Within r2SCAN with half a core hole, an O atom (neighbours Ga at 1.88 Å (which has 5 O), Zn at 1.96 Å (4 O), Zn at 2.02 Å (4 O), In at 2.23 Å (6 O)) in a-InGaZnO4 obtained at a quenching rate of 3 K ps⁻¹ (defect-free quenched configuration #1, spectral broadening 1 eV, measured ZnO peak used as the energy calibration standard) (remark: not checked against measurements; a learned potential made the glass) is found to have a maximum cross-section σ_max of the 1st of 3 O K-edge absorption peaks of 1.19 Mb, an oxygen K-edge photoabsorption cross section at peak 2 of 3 of 1.16 Mb and an O K-edge XAS peak height (absolute cross section, 3rd of 3 peaks) of 0.46 Mb.